| Compound | Space group | Method | Mean atomic volume [Å³/atom] |
|---|---|---|---|
| PdInSb | P4/nmm | AM05 | 22.3 |